{"compound": "MgY3C", "space_group": "Pm-3m", "system": "neutral C vacancy, 40-atom cell", "method": "DFT-r2SCAN", "N(E) within ~0.4 eV of EF [states/eV per atom]": 0.934}
{"compound": "tetragonal Zr4ZnGa", "space_group": "No. 97", "system": "Sn on the Ga site (SnGa), 1 in 4", "method": "rev-vdW-DF2", "remark": "doubtful: it includes the strain energy of another functional's geometry", "substitution energy E_sub [eV]": 0.44}
{"compound": "BaRu2Ge2", "space_group": "Fddd", "method": "PET-OMat-S (machine-learned potential)", "heat of formation [eV/atom]": -0.43}
{"compound": "rhombohedral ScHfN2", "space_group": "No. 166", "method": "DFT-PBEsol", "mean atomic volume [Å³/atom]": 11.3}
{"compound": "Sn2HfF8", "system": "neutral F vacancy (VF) (site 3 of 3) in a sheet, 33-atom cell, from the pure elements", "method": "DFT-r2SCAN", "formation energy E_f [eV]": 5.16}
{"compound": "Cd2HgSSe2", "space_group": "P3m1", "method": "Stillinger-Weber (force field)", "remark": "without LO-TO splitting", "maximum zone-center phonon frequency (no LO-TO splitting) [cm-1]": 354}
{"compound": "tetragonal Mn2GaGe(100) surface", "space_group": "No. 107", "system": "4.1 Å film", "method": "DFT-r2SCAN", "net magnetic moment μ [μ_B/atom]": 1.71}
{"compound": "tetragonal ordered In0.5Ga0.375Al0.125Se", "space_group": "No. 111", "system": "neutral Ga vacancy (VGa) (site 3 of 3), 32-atom cell, from the pure elements", "method": "DFT-r2SCAN", "formation energy E_f [eV]": 3.37}
{"compound": "CdHg2Zn3S6", "space_group": "P3m1", "system": "Bi substituting for Zn (site 1 of 3), 1 in 12", "method": "DFT-PBEsol", "substitution energy E_sub [eV]": 2.48}
{"compound": "Li3PS4", "space_group": "Pmn21", "system": "I substituting for S (site 2 of 3), 1 in 16", "method": "evGW@r2SCAN", "calculated energy of the lowest unoccupied state relative to the highest occupied state [eV]": 2.599}
{"compound": "Pd6BC", "space_group": "P312", "method": "WC", "remark": "doubtful: it includes the strain energy of another functional's geometry", "enthalpy of mixing ΔH_mix from the P6322 end members Pd3B and Pd3C [meV per atom]": -1.456}
{"compound": "tetragonal NbRhAu", "space_group": "No. 107", "system": "neutral Nb vacancy (VNb), 27-atom cell, from the pure elements", "method": "DFT-PBEsol", "formation energy E_f [eV]": 2.49}
{"compound": "monoclinic NbV3N5", "space_group": "No. 8", "method": "PET-MAD-S 1.6 (machine-learned potential)", "speed of sound (shear waves, polycrystal) [km/s]": 4.431, "ΘD (elastic) [K]": 679.1}
{"compound": "Be4B", "space_group": "P4/nmm", "system": "(100) surface, 5.0 Å film", "method": "BEEF-vdW", "surface formation energy [J/m^2]": 2.27}
{"compound": "La5IrGa2", "space_group": "Pbam", "system": "(100) surface, 19.8 Å film", "method": "DFT-r2SCAN", "N(E) within ~0.2 eV of EF [states/eV per atom]": 0.970}
{"compound": "orthorhombic ordered PbS0.125Se0.75Te0.125", "space_group": "No. 65", "system": "P on the Se site (PSe) (site 2 of 2), 1 in 12", "method": "rev-vdW-DF2", "remark": "doubtful: it includes the strain energy of another functional's geometry", "substitution energy E_sub [eV]": 1.82}
{"compound": "Mo2ReS5Te", "space_group": "Cm", "system": "sheet, 1 layer", "method": "MS-PBEl", "remark": "doubtful: it includes the strain energy of another functional's geometry", "heat of formation [eV/atom]": -0.51}
{"compound": "monoclinic YAl3O6(001) surface", "space_group": "No. 15", "system": "10.2 Å film", "method": "DFT-PBEsol", "calculated lowest direct band-gap energy E_dir [eV]": 3.725}
{"compound": "monoclinic ordered SnPtS0.5Se3.5", "space_group": "No. 8", "system": "free-standing 2D crystal, 2 layers", "method": "r2SCAN+rVV10", "remark": "doubtful", "ionization potential (IP) [eV]": 5.93}
{"compound": "antifluorite magnesium germanide(110) surface", "system": "13.5 Å film", "method": "DFT-r2SCAN", "calculated band-gap energy [eV]": 0.66, "measured": "bulk Mg2Ge (antifluorite, Fm-3m): band gap 0.54 eV (298 K, indirect)"}
{"compound": "orthorhombic TaIr5(010) surface", "space_group": "No. 65", "system": "11.6 Å film", "method": "vdW-DF-cx", "remark": "doubtful: it includes the strain energy of another functional's geometry", "surface formation energy [J/m^2]": 3.22}
{"compound": "rhombohedral BaZnAl2(11-20) surface", "space_group": "No. 166", "system": "4.3 Å film", "method": "AM05", "WF [eV]": 2.78}
{"compound": "rhombohedral YSc2N", "space_group": "No. 166", "method": "DFT-PBEsol", "unit cell dimension a [angstrom]": 3.238, "unit-cell edge length c [angstrom]": 25.14}
{"compound": "trigonal LiTl2GaF6", "space_group": "No. 164", "system": "neutral Tl vacancy (VTl), 30-atom cell, from the pure elements", "method": "SevenNet-0 (machine-learned potential)", "formation energy E_f [eV]": 1.84}